First-principles data

Ba2TiS3Se (space group Immm), (010) surface, 9.8 Å film by HISS -> computed energy gap 1.55 eV
Au₂Ag₃Cu₂ (space group Cmmm, no. 65) by r2SCAN -> volume 15.8 Å^3/atom
Ti₅TaRu₆ (001) (space group Immm, no. 71), 19.5 Å film by r2SCAN -> work function 4.51 eV
Fr₃Bi (space group Fm3̄m, no. 225) by HSE06 (remark: doubtful: the gap is so narrow that the bands may be crossed or inverted) -> computed energy gap 0.06 eV
In₃Al₂AsSb₄ (100) (space group C2, no. 5), 14.9 Å film by HISS -> computed energy gap 1.37 eV
Cd₅SSe₃Te (space group R3m, no. 160) by PBEsol -> single-crystal elastic constant C44 13.00 GPa, ν_VRH 0.365, vL (polycrystal) 3.558 km s⁻¹, transverse sound velocity vt of the polycrystalline aggregate 1.642 km s⁻¹, elastic-constant Debye temperature TD 180.3 K
In₃AlAs₂Sb₂ (space group P1, no. 1), neutral V(Sb) defect (next to 1 Al and 3 In), 32-atom cell by r2SCAN+D4 -> net magnetic moment of the simulation cell (spin only) 1 Bohr magnetons, largest single-site spin moment (m_max) 0.175 Bohr magnetons
MgSc2Sn2 (space group P4/mbm), neutral Mg vacancy, 30-atom cell, from the pure elements by WC (remark: doubtful: it includes the strain energy of another functional's geometry) -> formation energy E_f 1.37 eV
wurtzite silicon carbide, Sn(Si) defect, 1 in 24 by r2SCAN -> 50th-percentile optical transition energy 7.777 eV
Ba₄PbAt₄, slab cut parallel to the (001) plane, about 11 Å thick (on the ordered crystal's own axes) by TASK -> ionization potential 2.73 eV
SnGeSSe₃ (space group P2₁/m, no. 11), Br(S) defect, 1 in 4 by r2SCAN+D3(BJ) -> lattice constant a 6.249 Å, lattice parameter b 3.707 Å, average nearest-neighbor distance at the 3-coordinate dopant site 2.897 Å, ΔV_atom/V_atom 2.727 %
BeZn₄Se₃Te₂ (space group Imm2, no. 44) by r2SCAN -> electron band mass 0.15 m_0
LaNiGa (space group P63/mmc), (11-20) surface, 8.5 Å film by MS0 (remark: doubtful: it includes the strain energy of another functional's geometry) -> surface energy 1.20 J/m2
La₅PSb₄ (space group I4/mmm, no. 139), neutral Sbᵢ defect, 30-atom cell by PBEsol -> DOS within ~0.4 eV of EF 0.322 states/eV per atom
YScIr (101̄0) (space group P6̄2m, no. 189), 18.3 Å film by r2SCAN -> computed energy gap 0.00 eV
YFeF₆ (001) (space group Fm3̄m, no. 225), 8.2 Å film by LDA+U -> EA 5.89 eV